First-principles data

Calculations on a C atom (bonded to 3 H and C; one of 4 alike) of intact adsorbed Hf(NEtMe)4 on amorphous SiO2 with 4.1 F atoms/nm² (areal coverage of 0.69 per square nanometer) with HSE06 ΔSCF on r²SCAN+rVV10 geometries (remark: its lab check passed, but had no case like this; one small patch, and a learned potential made the glass; the surface is metastable, as it has a lower form) yield a C 1s BE (vs. E_vac of the adsorbate-free surface, one-point calibration to experiment) of 290.58 eV.
With PBEsol ΔSCF on r²SCAN+rVV10 geometries, we obtain for a C atom (bonded to 3 H and C; C-C 1.52 Å) of intact adsorbed AlEt3 on fluorinated monoclinic HfO2(-111) surface (18.3 F/nm²) (areal coverage of 0.76 per square nanometer) (remark: its lab check passed, but had no case like this; the surface is metastable, as it has a lower form; partly dissociated, with a bond stretched by over 18%; a bond of the surface opens) a C 1s BE (vs. E_vac of the adsorbate-free surface, one-point calibration to experiment) of 290.60 eV.